formula; space group; functional; ΔEf [eV atom⁻¹]
Sr3AgAl3; C2/m; DFT (r2SCAN); -0.22
Li2TlAgCl6; R3; DFT (r2SCAN); -1.30